DFT-LDA predicts that W3Ta2MoB2P2 in Pm (remark: doubtful: it includes the strain energy of another functional's geometry) has a ΔHf of -0.4 eV/atom.